Simulation summary

[DFT (r2SCAN)] ScZn8 (I4/mmm): resistivity–mean free path product along the worst axis = 16.1 ×10⁻¹⁶ Ω m²
[DFT (r2SCAN)] Ti2CoAg (P4/mmm, No. 123): resistivity–mean free path product along the worst axis = 14.5 ×10⁻¹⁶ Ω m², spin polarization of the current = 47 %
[DFT (r2SCAN)] La2RhAgIn (P2_1/m, No. 11): resistivity–mean free path product along the worst axis = 38.3 ×10⁻¹⁶ Ω m²
[DFT (r2SCAN)] La2MgSnC (P4/mmm): resistivity–mean free path product along the worst axis = 83.3 ×10⁻¹⁶ Ω m²
[DFT (r2SCAN)] ZrAgZn2 (Cmcm, No. 63): resistivity–mean free path product along the worst axis = 15.8 ×10⁻¹⁶ Ω m²
[DFT (r2SCAN)] Y2Au5Al3 (Cmc21): resistivity–mean free path product along the worst axis = 47.2 ×10⁻¹⁶ Ω m²
[DFT (r2SCAN)] YSn (Cmcm, No. 63): resistivity–mean free path product along the worst axis = 51.4 ×10⁻¹⁶ Ω m²
[DFT (r2SCAN)] Hf5FeCo4 (P4/mmm): resistivity–mean free path product along the worst axis = 16.9 ×10⁻¹⁶ Ω m², spin polarization of the current = 60 %
[DFT (r2SCAN)] YMnS3 (Pnma, No. 62): resistivity–mean free path product along the worst axis = 327 ×10⁻¹⁶ Ω m²
[DFT (r2SCAN)] Y3Pt3Al (Cmcm, No. 63): resistivity–mean free path product along the worst axis = 37.3 ×10⁻¹⁶ Ω m²
[DFT (r2SCAN)] Ag5Zn (P4/mmm, No. 123): resistivity–mean free path product along the worst axis = 9.64 ×10⁻¹⁶ Ω m²
[DFT (r2SCAN)] Mg5Cu (P4/mmm): resistivity–mean free path product along the worst axis = 12.0 ×10⁻¹⁶ Ω m²
[DFT (r2SCAN)] Y8NiSe3S4 (R-3m): resistivity–mean free path product along the worst axis = 41.1 ×10⁻¹⁶ Ω m²
[DFT (r2SCAN)] ZrCu2Zn9 (P6/mmm, No. 191): resistivity–mean free path product along the worst axis = 19.4 ×10⁻¹⁶ Ω m²
[DFT (r2SCAN)] MgFe2P2 (I4/mmm, No. 139): resistivity–mean free path product along the worst axis = 48.4 ×10⁻¹⁶ Ω m²
[DFT (r2SCAN)] Sr3Pd2 (P4/mbm): resistivity–mean free path product along the worst axis = 79.8 ×10⁻¹⁶ Ω m²
[DFT (r2SCAN)] Ca2Au3Sn2 (R-3m, No. 166): resistivity–mean free path product along the worst axis = 34.0 ×10⁻¹⁶ Ω m²
[DFT (r2SCAN)] ordered AgIn0.5Al0.5 (Pmm2, No. 25): resistivity–mean free path product along the worst axis = 15.3 ×10⁻¹⁶ Ω m²
[DFT (r2SCAN)] La2IrZn2 (C2/m, No. 12): resistivity–mean free path product along the worst axis = 27.5 ×10⁻¹⁶ Ω m²
[DFT (r2SCAN)] Co2NiAl (I-4m2, No. 119): resistivity–mean free path product along the worst axis = 9.31 ×10⁻¹⁶ Ω m², spin polarization of the current = 80 %
[DFT (r2SCAN)] Mg2AgGa3 (Pmm2): resistivity–mean free path product along the worst axis = 15.5 ×10⁻¹⁶ Ω m²
[DFT (r2SCAN)] CuAg8Ga2 (C2/m, No. 12): resistivity–mean free path product along the worst axis = 12.3 ×10⁻¹⁶ Ω m²
[DFT (r2SCAN)] V4W2C3As3 (C2/c, No. 15): resistivity–mean free path product along the worst axis = 15.3 ×10⁻¹⁶ Ω m²
[DFT (r2SCAN)] AuSn4Sb (Cmcm): resistivity–mean free path product along the worst axis = 23.9 ×10⁻¹⁶ Ω m²
[DFT (r2SCAN)] Zr2FeZn (P4/mmm, No. 123): resistivity–mean free path product along the worst axis = 18.0 ×10⁻¹⁶ Ω m², spin polarization of the current = 53 %
[DFT (r2SCAN)] Y2ZnGa8 (P4/mmm, No. 123): resistivity–mean free path product along the worst axis = 15.8 ×10⁻¹⁶ Ω m²
[DFT (r2SCAN)] Mg2Pd4InSb (R-3m, No. 166): resistivity–mean free path product along the worst axis = 13.0 ×10⁻¹⁶ Ω m²
[DFT (r2SCAN)] Hf3Zr3CoGa2 (P-62m, No. 189): resistivity–mean free path product along the worst axis = 23.0 ×10⁻¹⁶ Ω m², spin polarization of the current = 16 %
[DFT (r2SCAN)] CaAu8Ga4 (I4/mmm): resistivity–mean free path product along the worst axis = 14.5 ×10⁻¹⁶ Ω m²
[DFT (r2SCAN)] Y6Rh2Ge (Immm, No. 71): resistivity–mean free path product along the worst axis = 57.0 ×10⁻¹⁶ Ω m²
[DFT (r2SCAN)] Hf2PdPt3 (Pmc2_1, No. 26): resistivity–mean free path product along the worst axis = 47.0 ×10⁻¹⁶ Ω m²
[DFT (r2SCAN)] Mg2Pd9Te (P4/mmm, No. 123): resistivity–mean free path product along the worst axis = 14.5 ×10⁻¹⁶ Ω m²